Calculated properties

formula & case & method & remark & log10 of the rate of crossing the barrier in s⁻¹ (from the gas at 1 Torr, per free site, 25 °C) & log10 of the rate of crossing the barrier in s⁻¹ (from the gas at 1 Torr, per free site, 250 °C) & log10 of the rate of crossing the barrier in s⁻¹ (from the gas at 1 Torr, per free site, 600 °C) \\
\hline
(2×1) Si(100) with one hydrogen atom chemisorbed on each atom of the surface dimers & etch step (*Si)2(*SiH)CF + HF(g) → (*Si)2CHF + *SiHF (HF breaking the C-Si dimer bond; C in place of the reacting Si atom), lateral cell size: 1.18 nm² & transition-state theory on RPBE//r2SCAN+rVV10 & r2SCAN+rVV10 missed its lab check on barriers & -23.3 & -11.8 & -5.6 \\